{"compound": "monoclinic Al3NPSb", "space_group": "Cm, monoclinic", "system": "uniaxial strain ε = +1% along [100]", "method": "PET-MAD-S 1.6 (machine-learned potential)", "strain energy [meV atom⁻¹]": 0.919, "uniaxial stress (+ tensile, − compressive) [GPa]": 1.585}
{"compound": "tetragonal Ca6SnGeO2", "space_group": "P4/mmm, tetragonal", "system": "+1.2% equibiaxial strain in (001)", "method": "SevenNet-l3i5 (machine-learned potential)", "strain energy [meV atom⁻¹]": 2.054, "average in-plane normal stress (+ tensile, − compressive) [GPa]": 1.221}
{"compound": "low quartz (silica)", "system": "uniaxial strain ε = +1.5% along [0001]", "method": "DFT (PBEsol)", "strain energy [meV atom⁻¹]": 0.631, "uniaxial stress (+ tensile, − compressive) [GPa]": 1.347}
{"compound": "TaNbS2Se2", "system": "sheet, +1% uniaxial strain along a shortest lattice vector", "method": "PET-OMat-S (machine-learned potential)", "strain energy [meV atom⁻¹]": 0.914, "uniaxial membrane stress (negative in compression) [N/m]": 0.807}
{"compound": "wurtzite magnesium oxide", "system": "under uniaxial strain of +1.6% in the [11-20] direction, other dimensions fixed", "method": "DFT-LDA", "strain energy [meV atom⁻¹]": 1.883, "uniaxial stress (+ tensile, − compressive) [GPa]": 3.160}
{"compound": "hexagonal Co2MoVP4", "space_group": "P-6m2, hexagonal", "system": "uniaxial strain ε = +1.5% along [0001]", "method": "MACE-MPA-0 (machine-learned potential)", "strain energy [meV atom⁻¹]": 2.315, "uniaxial stress (+ tensile, − compressive) [GPa]": 3.899}
{"compound": "trigonal HfAsI", "space_group": "P3m1, trigonal", "system": "+2% biaxial strain in (0001), no Poisson relaxation", "method": "PBE+D3(BJ)", "strain energy [meV atom⁻¹]": 7.119, "average in-plane normal stress (+ tensile, − compressive) [GPa]": 2.048}
{"compound": "hexagonal Al3V3N8", "space_group": "P-6, hexagonal", "system": "sheared by +1.5% between the [1-100] and [0001] axes", "method": "PET-OMat-S (machine-learned potential)", "strain energy [meV atom⁻¹]": 0.371, "shearing stress (τ) [GPa]": 0.629}
{"compound": "rhombohedral In5P4Sb", "space_group": "R3m, rhombohedral", "system": "+1% equibiaxial strain in (11-20)", "method": "DFT (PBEsol)", "strain energy [meV atom⁻¹]": 1.569, "average in-plane normal stress (+ tensile, − compressive) [GPa]": 1.028}
{"compound": "orthorhombic SrTiO3 (strontium titanate)", "space_group": "Amm2, orthorhombic", "system": "+1% equibiaxial strain in (010)", "method": "MACE-MPA-0 (machine-learned potential)", "strain energy [meV atom⁻¹]": 2.351, "average in-plane normal stress (+ tensile, − compressive) [GPa]": 2.970}
{"compound": "tetragonal BaFe2PbO6", "space_group": "P4/mmm, tetragonal", "system": "-1.6% equibiaxial strain in (001)", "method": "DFT (PBE)", "remark": "doubtful", "strain energy [meV atom⁻¹]": 4.713}
{"compound": "Cd2SSe", "space_group": "P-4m2", "system": "+2% uniaxial strain along [100], other dimensions held", "method": "Stillinger-Weber (force field)", "strain energy [meV atom⁻¹]": 3.412, "uniaxial stress (+ tensile, − compressive) [GPa]": 2.061}